First-principles data

Task: estimate the r2SCAN+rVV10 result for amorphous H48C26Si16O10 at 2.254 g/cm³ (remark: a learned potential made the glass).
Answer: elastic modulus (E) 118 GPa, average nearest-neighbor bond length 1.730 Å, formation energy per atom -0.430 eV/atom and pressure (−Tr(σ)/3) 14 GPa

Q: What does r2SCAN with HSE06's shift give for amorphous SiO₂–B₂O₃–CaO (59 mol% SiO₂, 15.6 mol% B₂O₃, 25.4 mol% CaO) (remark: a learned potential made the glass)?
A: The calculated Tauc bandgap E_g is 6.88 eV and the n (λ = 633 nm) is 1.553.